DFT results

formula	system	functional	remark	result
bilayer of GaSe-type GaInS2 (S-Ga-In-S from the bottom) on SnSe2 in AbC BaaB stacking	stacking order: bottom → top, anions: uppercase, in-plane lattices: strained to match	rev-vdW-DF2	not checked against measurements; sensitive to the choice of valence shells	energy relative to AbC AccA stacking -0.19 meV per unit cell; interlayer spacing between the facing atomic planes 3.055 Å
bilayer of GaSe-type GaInS2 (S-Ga-In-S from the bottom) on PtSe2 in AbC BaaB stacking	stacking order: bottom → top, anions: uppercase, in-plane lattices: strained to match	HSE06-D3(BJ) on r2SCAN+rVV10 geometries	not checked against measurements; sensitive to the layer spacing, which this method didn't relax	energy relative to AbC AccA stacking 0.75 meV per unit cell
antiparallel (AP) GaSe-type InS on SnSe2, stacked AbC BaaB from bottom to top	stacking order: bottom → top, anions: uppercase, in-plane lattices: strained to match	optB86b-vdW	not checked against measurements; sensitive to the choice of valence shells	energy relative to AbC AccA stacking 3.52 meV per unit cell; interlayer spacing between the facing atomic planes 2.996 Å